Simulation summary

cubic Y2O3 [Ia-3], interstitial O, charge +1, C1 symmetry | PBEsol at r2SCAN's lattice | O-O bond distance at the defect site 1.371 Å
a-Si2N2O carrying 1.7 NH2, 3.4 OH and 3.4 NH groups per square nanometre, O atom (in O2; bonded to O, and to Si of the surface) of reacted O3 (split into O2 (on Si) and H2NO (with NH2 from the slab, with no bond to the surface)), adsorption density 0.85 nm⁻² | r2SCAN+rVV10 (remark: one small patch, and a learned potential made the glass; the surface is metastable, as it has a lower form; other products may be lower) | interatomic distance between bonded O atoms 1.40 Å | interatomic distance of the O-Si bond (adsorbate to substrate) 1.68 Å | z − z(top heavy atom of the adsorbate-free surface) -0.1 Å
HfO2 [Pca21], Zr on Hf's site next to interstitial O, charge 0, at a 3-fold site of O, C1 symmetry | HSE06 at r2SCAN's lattice | O-O bond distance at the defect site 1.418 Å
m-zirconia, silicon-oxygen pair (Si_Zr–O_i), charge state +1, 3-fold coordinated O site, C1 symmetry | HSE06 at r2SCAN's lattice | O-O bond distance at the defect site 1.307 Å | average Si–O bond length over 2 bonds to the defect Si 1.756 Å
α-cristobalite SiO2(101) with 4.9 single silanols per nm², O atom (in C9H17N2O3Zr; bonded to O and C; accepting an H bond from O) of the adsorbed product of the step O-Zr(C5H5)(NMe2)2* + O3 → O-Zr(C5H5)(NMe2)(NMeCH2-OOOH)* (earlier: ZrCp(NMe2)3 binds at O-H and loses NMe2 as HNMe2), coverage 0.61 per nm² | r2SCAN+rVV10 (remark: the product may have lower forms) | interatomic distance between bonded O atoms 1.43 Å | bonded O–C distance 1.47 Å | H···A hydrogen-bond length (accepted from O) 1.89 Å | z − z(top heavy atom of the adsorbate-free surface) 1.6 Å